Calculated properties

Compound & System & Theory & Remark & Initial-state O 1s binding-energy shift (relative to its element's mean in the defect-free film) [eV] & Initial-state O 1s binding-energy shift (relative to the same atom without the defect) [eV] \\
\hline
low-density amorphous InGaZnO$_4$ (5.24 g/cm³) & O atom (neighbours Ga at 1.80 Å (which has 4 O), Ga at 1.94 Å (5 O), Zn at 1.99 Å (3 O); 3.05 Å from the defect) at interstitial H (charge -1; as H on metal; nearest metals Zn at 1.7 Å, Zn at 1.8 Å, Zn at 3.5 Å, Ga at 3.6 Å and In at 3.7 Å) & r2SCAN meta-GGA & not checked against measurements; a learned potential made the glass; usually not the lowest form at this charge; includes a lasting rearrangement of the glass; without the cell's charged background, about 0.2 eV higher per unit of positive charge; with the core hole its sign may differ & -0.40 & -0.45 \\